Simulation summary

Task: estimate the HSEsol result for Au2Ge2Y (I4/mmm).
Answer: D(E) averaged from about 0.2 eV below to about 0.2 eV above E_F 0.173 states/eV per atom

Q: What does AM05 give for CoSiV (F-43m) (+1.6% isotropic strain within the (001) plane)?
A: The computed direct band gap is 0.874 eV.

Q: What does GGA-PBEsol give for InScO3 (R32)?
A: The m_e* is 0.35 m₀.

Q: What does r²SCAN give for HfPtSe3Te (P3m1) (+1.5% isotropic strain within the (0001) plane) (remark: doubtful: the gap is so narrow that the bands may be crossed or inverted)?
A: The computed direct band gap is 0.768 eV.